PBEsol run on Cu3AsS2Se2 in C2 finished: cell volume per atom = 19 A^3/atom
PBEsol run on spinel Hf3N4 (remark: without LO-TO splitting) finished: maximum zone-center phonon frequency (no LO-TO splitting) = 814 cm^-1
HSE03 run on Ta3NbAs4O4 in P1 finished: calculated band gap Eg = 0.0 eV
r2SCAN run on ordered Sn0.4Ge0.6Se0.4Te0.6 in Cm, no. 8 finished: directional harmonic mean hole mass ⟨1/mh*⟩⁻¹ = 0.141 m_0
r2SCAN+D3(BJ) run on ScY3O6 in R-3, no. 148 finished: calculated band gap Eg = 5.2 eV
PBEsol run on Ga4As3Sb in P-4m2 (remark: without LO-TO splitting) finished: maximum zone-center phonon frequency (no LO-TO splitting) = 259 cm^-1
PET-MAD-S 1.6 (machine-learned potential) run on ordered Mg0.5Zn0.5Se0.5S0.5 in P1, no. 1, with the lattice vectors of MgCdSeS finished: wavenumber of the lowest-lying optical phonon at the Brillouin zone centre (negative if imaginary) = 60.69 cm^-1
r2SCAN run on In2Ni in Fm-3m, no. 225 finished: cell length a = 6.165 Å, density ρ = 8.174 g cm⁻³, mean nearest-neighbour distance = 2.669 Å, minimum first-shell distance around Ni = 2.669 Å, distance from Ni to its farthest first-shell neighbor = 2.669 Å
r2SCAN+D3(BJ) run on TiWSe3Te in P3m1, no. 156 (remark: without LO-TO splitting) finished: maximum zone-center phonon frequency (no LO-TO splitting) = 338 cm^-1
WC run on Pd3Zr in Pm-3m, no. 221 finished: N(E) within ~0.2 eV of EF = 0.412 states/eV per atom, avg. Fermi velocity vF = 2.565 10⁵ m/s
HSE06 run on SrRuP in P4/nmm, -1.6% biaxial strain in the (001) plane (remark: without LO-TO splitting) finished: maximum zone-center phonon frequency (no LO-TO splitting) = 389 cm^-1
r2SCAN+D3(BJ) run on BaIBr in Pnma, no. 62 (remark: doubtful: it includes the strain energy of another functional's geometry) finished: E_f = -2.6 eV atom⁻¹